In2SnS5 (space group P1), aluminum incorporated on the indium sublattice (Al_In) (site 1 of 2), 1/8 substitution; r2SCAN+D3(BJ); ΔE_sub: -1.23 eV
Y8Sb3Te4S (space group R-3m), germanium incorporated on the antimony sublattice (Ge_Sb), 1/6 substitution; MACE-MPA-0 (machine-learned potential); ΔE_sub: -0.03 eV
Sc2HfIn (space group P4/mmm), zirconium incorporated on the scandium sublattice (Zr_Sc), 1/16 substitution; r2SCAN; ΔE_sub: 0.22 eV
Bi2Se3O10 (space group C2/c), aluminum incorporated on the selenium sublattice (Al_Se) (3-fold site), 1/6 substitution; PBEsol; ΔE_sub: -2.43 eV
Ta2RuCo5 (space group Cmmm), nickel incorporated on the ruthenium sublattice (Ni_Ru), 1/4 substitution; r2SCAN+rVV10; ΔE_sub: -0.29 eV
Ti3Sn (space group I4/mmm), magnesium incorporated on the titanium sublattice (Mg_Ti) (site 1 of 2), 1/27 substitution; r2SCAN; ΔE_sub: 0.20 eV
ordered Sn0.5Ge0.5 (space group P-1), antimony incorporated on the tin sublattice (Sb_Sn) (site 2 of 3), 1/12 substitution; PET-MAD-S 1.6 (machine-learned potential); ΔE_sub: 0.26 eV
Ra2CaPtO6 (space group Fm-3m), chlorine incorporated on the oxygen sublattice (Cl_O), 1/24 substitution; mBEEF (remark: doubtful: it includes the strain energy of another functional's geometry); ΔE_sub: 0.84 eV
SrPtAgGa2 (space group Cmme), Li substituting for Ag, 1 in 6; r2SCAN; ΔE_sub: -0.02 eV
CaF2-type nickel disilicide, ruthenium incorporated on the silicon sublattice (Ru_Si), 1/16 substitution; MACE-MPA-0 (machine-learned potential); ΔE_sub: 0.18 eV
ramsdellite titania (space group Pnma), tellurium incorporated on the titanium sublattice (Te_Ti), 1/16 substitution; r2SCAN+rVV10; ΔE_sub: 7.79 eV
TaW2MoS8 (space group Cm), phosphorus incorporated on the sulfur sublattice (P_S) (site 1 of 8), 1/32 substitution; MACE-MPA-0 (machine-learned potential) (remark: doubtful: it includes the strain energy of another functional's geometry); ΔE_sub: 1.44 eV